crystal	symmetry	system	method	remark	isotropic ¹³⁹La hyperfine coupling a [MHz]	axial ¹³⁹La hyperfine coupling b (A∥ = a + 2b) [MHz]
hexagonal La2O3	P-3m1	defect pair of oxygen-site nitrogen and lanthanum-site yttrium, charge 0, spin 1/2, on the O site with 6 La at a mean 2.73 Å, about Cs symmetry, nucleus: La with 6 O at 2.36 to 2.72 Å and 1 N at 2.71 Å, 2.71 Å from the atom with the most spin, mean of 2 alike	HSE06	the isotropic part lacks core polarization	23.9	14.3